DFT results

HSE06 predicts that Rb5KH6 [C2/m] has a calculated band gap of 3.97 eV. HSE06 predicts that Sr6Bi3Sb [P21/c] has a calculated band gap of 0.88 eV. r2SCAN+rVV10 predicts that Y3Se [R-3m] has a calculated band gap of 0.00 eV. r2SCAN gives Li3RaAs2 [C2/m] a calculated band gap of 0.56 eV. r2SCAN+rVV10 gives Rb2PmBiS4 [P2/m] (remark: 4f levels left out) a calculated band gap of 2.37 eV. HSE06 gives C6H5Cl3KNO5Ru [P-1] a calculated band gap of 3.22 eV. HSE06 gives RbLiPdF6 [P312] a calculated band gap of 4.61 eV. HSE06 predicts that NaHoWO4(SeO4) [I-4] (remark: 4f levels left out) has a calculated band gap of 6.01 eV. HSE06 predicts that Pd3P2Se6S2 [P-3m1] has a calculated band gap of 2.13 eV. HSE06 predicts that K4PbU3O12 [Im-3m] has a calculated band gap of 3.33 eV. r2SCAN predicts that Mn4ZnAlC2 [P-6m2] has a calculated band gap of 0.00 eV. HSE06 gives YbBrCl2 [C2/m] a calculated band gap of 2.94 eV.